| crystal | method | remark | result |
|---|---|---|---|
| ScB₂(101̄1) (aluminium diboride structure)/Mo(110) interface | r2SCAN+rVV10 | - | work of separation (WoS) 3.93 J/m^2; effective work of adhesion min(W_sep, 2γ_metal) 3.93 J/m^2; Young's contact angle 81 °; interface spacing 1.82 Å |
| Mo₂N(100) (anti-anatase structure)/Au(111) interface | r2SCAN+rVV10 | - | work of separation (WoS) 2.76 J/m^2; effective work of adhesion min(W_sep, 2γ_metal) 2.45 J/m^2; Young's contact angle 0 °; interface spacing 2.39 Å |
| cubic ZnSe(100)/orthorhombic BaZnOS(010) junction | r2SCAN+rVV10 | - | work of interfacial separation 0.55 J/m^2; shortest film–substrate distance 2.36 Å; interface dipole 0.81 eV |
| orthorhombic FeAl₆(001)/cubic NbC(100) junction | r2SCAN+rVV10 | - | work of interfacial separation 1.84 J/m^2; shortest film–substrate distance 1.83 Å; Φ(FeAl₆) − Φ(NbC) 0.69 eV |
| rhombohedral Bi₃Se₄(0001)/cubic CdS(111)A junction | r2SCAN+rVV10 | this method failed a lab check: work of separation | work of interfacial separation 0.61 J/m^2 |
| Li₂SiO₃(100) (lithium metasilicate structure)/Ir(111) interface | r2SCAN+rVV10 | this method failed a lab check: a work of adhesion's change between two substrates | work of separation (WoS) 0.57 J/m^2; effective work of adhesion min(W_sep, 2γ_metal) 0.57 J/m^2; Young's contact angle 144 ° |
| orthorhombic perovskite BaTiO₃(010)/orthorhombic GeSe(001) junction | r2SCAN+rVV10 | - | work of interfacial separation 0.70 J/m^2; shortest film–substrate distance 1.84 Å; interface dipole -0.28 eV |
| I-42d AgAlSe2(101) on R3m InGaZnO4(11-20) | r2SCAN+rVV10 | - | work of interfacial separation 1.27 J/m^2; shortest film–substrate distance 1.69 Å; interface dipole 1.07 eV |
| rhombohedral PtTe(0001)/cubic Nb₃Al₂C(110) junction | r2SCAN+rVV10 | - | work of interfacial separation 1.51 J/m^2; shortest film–substrate distance 2.62 Å; Φ(PtTe) − Φ(Nb₃Al₂C) 0.72 eV |
| rhombohedral GeTe(112̄0)/M-LiTa₃O₈(110) junction | r2SCAN+rVV10 | - | work of interfacial separation 0.29 J/m^2; shortest film–substrate distance 2.02 Å; interface dipole -0.56 eV |
| monoclinic InGa₃N₄(010) [wurtzite (11-20)]/orthorhombic P(010) junction | r2SCAN+rVV10 | - | work of interfacial separation 0.60 J/m^2; shortest film–substrate distance 1.72 Å; interface dipole -0.13 eV |
| I4/mmm Bi2O2Se(112) on I4/mmm Ba2HfS4(110) | r2SCAN+rVV10 | - | work of interfacial separation 0.44 J/m^2; shortest film–substrate distance 2.79 Å; interface dipole -0.88 eV |